Formula & System & Functional & Result \\
\hline
hydrogen-terminated silicon (111) surface (one H per topmost atom) after uptake of 5.2 HF per square nanometer & recoil ejection of H from the surface, individual trajectory of hydrogen recoiling perpendicularly outward from 1.44 Å below the slab's highest atom, initial kinetic energy 4.168 eV, 1 H–Si bond to the surface, 0 K, 1.15 nm² cell & r²SCAN molecular dynamics & magnetic moment within the H's atomic spheres (at 68.38 fs) 0.38 μB \\
Ge(111), with one H on each top Ge atom & recoil ejection of H from the surface, kick along the outward normal to the H atom, which has 1 H-Ge bond to the surface and is outermost, 1.25 nm² cell at 0 K, one trajectory after a recoil of 3.255 eV & r²SCAN molecular dynamics & magnetic moment within the H's atomic spheres (at 2.29 fs) 0.00 μB; magnetic moment within the H's atomic spheres (at 5.38 fs) 0.00 μB; magnetic moment within the H's atomic spheres (at 10.11 fs) 0.33 μB; magnetic moment within the H's atomic spheres (at 15.75 fs) 0.36 μB \\